Simulation summary

crystal, space group, system, functional, remark, "log10 of the equilibrium pairing constant (the pairs' concentration over the product of the lone atoms', all per host atom, in dilute solution at 100 °C)", "log10 of the equilibrium pairing constant (the pairs' concentration over the product of the lone atoms', all per host atom, in dilute solution at 400 °C)"
Ru, P63/mmc, "F-O pair (F off-centre on a vacant Ru site and interstitial O), 96-site supercell", RPBE on rescaled r2SCAN geometries, "not checked against measurements; may include binding to the vacancy beside F; the interaction reaches far, so further shells and periodic images may matter; only an order of magnitude, with no vibrational entropy", 27.4, 15.0